First-principles data

Crystal	Space group	Case	Theory	Remark	Result
WMo₂Si₆ (tungsten molybdenum silicide)	C222	-	DFT (PBEsol)	-	lattice parameter along the a axis 4.583 Å; b 7.931 Å; lattice parameter c 6.585 Å; crystallographic density D_x 7.551 g/cm³; average distance from each atom to its closest neighbor 2.555 Å; shortest nearest-neighbor distance 2.545 Å
TiSc₂SiO₇	Cm	-	DFT (PBE)	-	static k value 12.7
Ru-Ir compound RuIr	Pmmn	(001) face, thickness t = 19.0 Å	revPBE	doubtful: it includes the strain energy of another functional's geometry	E_surf 3.30 J m⁻²
Fe-Ag compound Fe₃Ag	Pm3̄m	neutral Fe-on-Ag antisite defect, 32 atoms/cell	AM05	-	electronic DOS in a window of about ±0.4 eV centered on the Fermi energy 1.018 states/eV per atom; degree of spin polarisation around E_F -56.73 %; total spin magnetic moment of the cell 64.53 Bohr magnetons; maximum spin magnetic moment on a single atom 2.564 Bohr magnetons
HgCdS₂ (mercury cadmium sulfide)	P6₃mc	(101̄0) face, thickness t = 10.8 Å	DFT (PBEsol)	-	average distance from each atom to its closest neighbor 2.465 Å; film thickness t from the outermost nuclear positions 10.25 Å; shortest nearest-neighbor distance 2.387 Å
BiSbS₃	Pnma	sheet, 2 ML	RPBE+D3	-	VBM depth below vacuum 5.29 eV
K₂Na₂HCl₃	I4/mmm	-	DFT (PBEsol)	-	CBM effective mass 1.39 m₀
TiSiC2	P63mc	(11-20) surface, 8.1 Å film	PW91	doubtful: it includes the strain energy of another functional's geometry	E_surf 2.08 J m⁻²